At the HISS level, infinite-layer LaNiO₂ (+2.4% strain along [001], no Poisson relaxation) shows a mean density of states in a window of roughly ±0.2 eV centred on EF of 0.046 states/eV per atom, a degree of spin polarisation around EF of 73.35 %, a largest atomic spin magnetic moment of 1.005 μB, an energy difference ΔE with respect to the unstrained lattice of 6.416 meV/atom and a stress along the uniaxial loading direction (positive for tension) of 6.398 GPa. At the SCAN level, AgSe (I4/m) shows a mean density of states in a window of roughly ±0.2 eV centred on EF of 0.327 states/eV per atom.